the gas-phase dissociative electron attachment e⁻ + SiH2(NsBu2) → SiH(NsBu2)⁻ + H was studied in PBE0-D3(BJ)//ωB97X-D3(BJ) (remark: not checked against measurements), where its thermochemical threshold energy at 0 K equals 1.97 eV. Within PBE0-D3(BJ), gaseous [ZnBr2]2 is found to have a dipole moment of 0.01 D, a HOMO energy of -8.28 eV, a calculated HOMO-LUMO gap of 6.31 eV, a zero-point energy of 10.7 kJ/mol, a standard entropy at 298 K of 454 J/(mol K) and a harmonic wavenumber of the strongest infrared band of 327 cm-1. selenium-substituted Zn0.67Mg0.33O in the wurtzite structure at an anion-site concentration of 8.33% (fully relaxed Zn32Mg16O44Se4 supercell, one special quasi-random structure) was studied in LDA (remark: not checked against measurements), where its longitudinal sound speed along c at open circuit equals 6.61 km/s. Within ωB97M-V//r2SCAN+rVV10, Si2H6 adsorbed on bare monoclinic ZrO2(-111) (coverage 0.75 per nm², intact) (remark: not checked against measurements; at best metastable, as a reacted form is lower in r2SCAN+rVV10) is found to have an adsorption energy (negative if bound) of -1.05 eV. Within r2SCAN+rVV10, the reaction O-Sn(NMe2)3* + NH2 → O-Sn(NMe2)2(NMeCH2)* + NH3 (hydrogen abstraction by a radical; following O-H* + Sn(NMe2)4 → O-Sn(NMe2)3* + HNMe2; the grafted Sn is bonded to one O of the surface) on hydroxylated (101) surface of α-cristobalite SiO2, 4.9 OH nm⁻², all single silanols (surface cell area 1.63 nm²) is found to have a zero-point correction to the activation barrier (from the adsorbed state) of -0.02 eV, a zero-point correction to the transition-state energy (relative to the separated reactants) of 0.04 eV, a zero-point correction to the adsorption energy before reaction of 0.06 eV and a zero-point correction to the reaction energy (from the separated reactants to the separated products) of 0.03 eV. A free-standing 1.4 nm thick (110) film of cubic AlCo (space group Pm-3m) (7 monolayers) was studied in PBEsol (remark: not checked against measurements), where its excess energy over the bulk crystal (0 K) equals 0.242 eV/atom and its excess energy per nominal surface area (0 K) equals 2.41 J/m². Within optB88-vdW//rev-vdW-DF2, the elementary step AlClF2* + * → AlF2* + Cl* on Al3Ta(110) with Al termination (remark: the same calculation in rev-vdW-DF2 missed its lab check) is found to have an activation barrier from the adsorbed reactant of 0.77 eV and an energy of the transition state relative to the gas-phase reactant of -1.69 eV. Within ωB97M(2)//PBE0-D3(BJ), the gas-phase reaction Mo((CH3)3CN)2Cl2 → Mo((CH3)3CN)(NH)Cl2 + CH3C(CH2)CH3 (remark: the same calculation in ωB97M-V missed its lab check on main-group barriers) is found to have an activation enthalpy at 298 K (one step) of 232.3 kJ/mol. The reaction Mo(MeCp)(CO)2(NO) → O* + C8H7MoNO2* (Mo(MeCp)(CO)2(NO) = dicarbonyl(methylcyclopentadienyl)(nitrosyl)molybdenum) at a full inhibitor layer of acetic acid (bound by AcOH → C2H3O2* + ½ H2; 5.6 per nm²) on TiN(100) (clean surface) (supercell area 1.78 nm², p_gas = 10 Pa) was studied in transition-state theory on optB88-vdW//r2SCAN+rVV10 (remark: not checked against measurements; from a constrained structure, not a true saddle; the final products' energy is unknown; the top may be a constrained point on the way into the layer; with estimated vibrations), where its log10 of the net rate per site in s⁻¹, ignoring competing reactions (150 °C) equals -40.8, its log10 of the net rate per site in s⁻¹, ignoring competing reactions (250 °C) equals -33.7 and its log10 of the net rate per site in s⁻¹, ignoring competing reactions (350 °C) equals -28.9. Within scalar-relativistic r2SCAN, a free pair of neutral zinc and lutetium atoms (lowest state found, E(AB) − E(A) − E(B)) (remark: not checked against measurements) is found to have an interaction energy (0.35 Å apart) of 7566.9 eV, an interaction energy (0.4 Å apart) of 5082.8 eV, an interaction energy (0.45 Å apart) of 3539.0 eV, an interaction energy (0.5 Å apart) of 2533.5 eV, an interaction energy (0.6 Å apart) of 1357.8 eV and an interaction energy (0.7 Å apart) of 738.7 eV. Within r2SCAN-D4/SMD//B3LYP-D4, the aqueous oxidation of the Si-Si bond of SiH2-SiH2 in the ring SiH2(SiH2)3 (a cluster model of amorphous silicon) by HO2⁻ (multistep oxidation in 1 M etchant with 3 extra explicit solvent waters) (remark: this method missed its lab check) is found to have a Gibbs energy of the product complex relative to the separated reactants (25 °C) of -533.7 kJ/mol. Within scalar-relativistic ωB97M-V, a free pair of neutral cobalt and rhenium atoms (spin treatment: unrestricted, state: lowest found) (remark: unlike r2SCAN's) is found to have a net number of unpaired spins (1.5 Å apart) of 2 and a net number of unpaired spins (1.8 Å apart) of 6. A substitutional boron impurity at the silicon site in cubic Mo3Si (space group Pm-3n) was studied in LAK + defect scattering theory (remark: not checked against measurements), where its residual resistivity in the dilute limit equals 1.53 μΩ cm per at.%. Within rev-vdW-DF2//r2SCAN+rVV10, Mo(CO)6 adsorbed on a full inhibitor layer of ethanol (bound by EtOH → C2H5O* + ½ H2; 5.9 per nm²) on pristine Mo(110) (1.54 nm² surface unit cell) (remark: not checked against measurements) is found to have a molecular adsorption energy (negative if bound) of -0.37 eV. A vacancy of Al next to a vacancy of O in θ-Al2O3 (space group C2/m) (charge -2, spin 1/2, on the Al site with 4 O at a mean 1.77 Å and the O site with 3 Al at a mean 1.83 Å, about Cs symmetry, nucleus: O with 3 Al at 1.75 to 1.85 Å, 1.85 Å from the atom with the most spin, mean of 2 alike) was studied in r2SCAN on HSE06 geometries (remark: in a test radical the isotropic part was over 25% off the all-electron value), where its isotropic ¹⁷O hyperfine coupling a equals -37.5 MHz and its axial ¹⁷O hyperfine coupling b (A∥ = a + 2b) equals -3.52 MHz. Zn on Al's site in zinc-blende AlP (space group F-43m) (charge -1, no free-carrier scattering, 1e20 defects/cm³) was studied in HSE06 (partly with r2SCAN force constants) + T-matrix and Boltzmann transport (remark: the same calculation in r2SCAN missed its lab check on dopants that give free carriers), where its lattice thermal conductivity at 300 K (with only the defect's mass change) equals 67.2 W/(m K).